First-principles data

4H-SiC (#186), Mg_Si–N_C, 4H polytype, charge 0, spin 1/2, on the hexagonal site of C and the quasi-cubic site of Si, about C1 symmetry, nucleus: C with 3 Si at 1.82 to 1.83 Å and 1 Mg at 2.08 Å, 3.4 Å from the atom with the most spin | DFT-HSE06 | smallest-magnitude principal value of the ¹³C hyperfine tensor: 3.24 MHz | intermediate-magnitude principal value of the ¹³C hyperfine tensor: 3.32 MHz | ¹³C hyperfine tensor eigenvalue with the largest absolute value: 18.2 MHz | part of the ¹³C hyperfine constant a_iso due to core-electron spin polarization: -5.33 MHz
C (Fd-3m), Be on C's site next to a vacancy of C, charge -2, spin 1, about C3v symmetry, nucleus: C with 3 C at 1.51 to 1.53 Å and 1 Be at 1.73 Å, 2.96 Å from the atom with the most spin, mean of 3 alike | DFT-HSE06 | smallest-magnitude principal value of the ¹³C hyperfine tensor: 13.0 MHz | intermediate-magnitude principal value of the ¹³C hyperfine tensor: 13.5 MHz | ¹³C hyperfine tensor eigenvalue with the largest absolute value: 22.9 MHz | part of the ¹³C hyperfine constant a_iso due to core-electron spin polarization: -3.43 MHz